Simulation summary

DFT-HSE06 predicts that a N interstitial in β-Si3N4 (space group P6_3/m) (charge -2, spin 1/2, about C1 symmetry, nucleus: N with 3 Si at 1.69 to 1.74 Å, 4.23 Å from the atom with the most spin) (remark: this charge is never the stable one) has an isotropic ¹⁴N hyperfine coupling a of 2.91 MHz, an axial ¹⁴N hyperfine coupling b (A∥ = a + 2b) of 1.04 MHz, a quadrupole coupling eQVzz/h of ¹⁴N of -2.29 MHz, a field-gradient asymmetry η of 0.43, a net spin on the atom (in its Voronoi cell) of 0.018 electrons and a net s spin on the atom (in its PAW sphere) of 0.001 electrons.
r²SCAN on HSE06 geometries gives a Cu-for-Ga substitution in GaN (charge +1, spin 3/2, about C3v symmetry, nucleus: N with 1 Cu at 1.96 Å and 3 Ga at 1.97 to 1.98 Å, 1.96 Å from the atom with the most spin, mean of 3 alike) (remark: in a test radical the isotropic part was over 25% off the all-electron value) an isotropic ¹⁴N hyperfine coupling a of 11.3 MHz and an axial ¹⁴N hyperfine coupling b (A∥ = a + 2b) of 4.22 MHz.
r²SCAN on HSE06 geometries gives a vacancy on the Al sublattice in AlN (charge -2, spin 1/2, about Cs symmetry, nucleus: N with 3 Al at 1.87 to 1.88 Å, with the most spin) (remark: in a test radical the isotropic part was over 25% off the all-electron value) an isotropic ¹⁴N hyperfine coupling a of 49.9 MHz and an axial ¹⁴N hyperfine coupling b (A∥ = a + 2b) of 34.9 MHz.